{"compound": "layered hexagonal AlN co-doped with 8.33 cat% Zn and 8.33 cat% Hf, held flat", "system": "unstressed, disorder represented by a single Al40Zn4Hf4N48 quasirandom cell", "method": "r2SCAN+rVV10", "effective coordination number of N": 4.5, "mean bond length of N [Å]": 1.966}
{"compound": "an adatom of Sb on free-standing monolayer 2H-MoTe2", "method": "rev-vdW-DF2", "remark": "such values missed their lab check", "transition level above valence band (+1/0) [eV]": 0.09, "transition level below conduction band (+1/0) [eV]": 1.02, "transition level relative to the vacuum level (+1/0) [eV]": -4.99, "transition level above valence band (0/-1) [eV]": 1.01, "transition level below conduction band (0/-1) [eV]": 0.10, "transition level relative to the vacuum level (0/-1) [eV]": -4.07}
{"compound": "gas-phase reaction LaCp3 + H2O → LaCp2(OH) + CpH", "method": "r2SCAN-D4//PBE0-D3(BJ)", "remark": "not checked against measurements", "reaction enthalpy at 298 K [kJ/mol]": 47.2}
{"compound": "gaseous HfBr(NMe2)2", "system": "name: bromobis(dimethylamido)hafnium", "method": "ωB97M-V//ωB97X-D3(BJ)", "Hf 5d share of the extra electron's orbital in the relaxed anion [%]": 49, "Hf 6s share of the extra electron's orbital in the relaxed anion [%]": 40, "share of the extra electron's orbital in the relaxed anion that lies outside the free atoms' occupied shells [%]": 6, "root-mean-square radius of the extra electron's orbital in the relaxed anion [Å]": 2.3}
{"compound": "Pca2₁ Hf0.5Zr0.5O2 with 6.25% Ti on the cation sites", "system": "uniform switching through the tetragonal structure, (111) film, ε_biax = +3%, one quasirandom Hf15Zr15Ti2O64 cell", "method": "LDA", "remark": "the same calculation in r2SCAN+rVV10 missed its lab check; real films switch at far lower fields", "intrinsic coercive field from the path's steepest slope (forward) [MV/cm]": 7.0, "intrinsic coercive field from the path's steepest slope (backward) [MV/cm]": 6.7}
{"compound": "hydrogenated amorphous silicon, with 10% H (modelled as H12Si108)", "system": "reaction Si-Si + HF → Si-F + H-Si of one molecule with one Si-Si bond, at one 2.37 Å bond picked as typical, with the attacked Si bonded to 4 Si, and the leaving Si to 4 Si at angles of 90°, 96° and 116° to the bond", "method": "r2SCAN on r2SCAN+rVV10 geometries", "remark": "barely checked against measurements; a learned potential made the glass; probably about 0.2 eV too low, to judge by coupled cluster on molecules; the highest of 2 saddles", "activation barrier (from the molecule's lowest state beside the bond) [eV]": 0.34}
{"compound": "N-doped 2H-WS2 (P63/mmc) with 1.56% of S sites substituted (5.7×10²⁰ cm⁻³)", "system": "layered bulk, periodic dopants (q = 0), undoped r2SCAN+rVV10 cell, w/o SOC", "method": "LAK on r2SCAN+rVV10 geometries", "remark": "the same calculation in HSE06 missed its lab check; the mass is rough, as the band is strongly mixed", "optical effective mass of the holes [m_e]": 0.876, "unscreened plasma energy [eV]": 0.951}
{"compound": "exchange reaction VOCl3(g) + AlH3(g) → VH(O)Cl2(g) + AlH2Cl(g)", "method": "r2SCAN-D4//ωB97X-D3(BJ)", "remark": "not checked against measurements", "reaction enthalpy at 298 K [kJ/mol]": -16.5}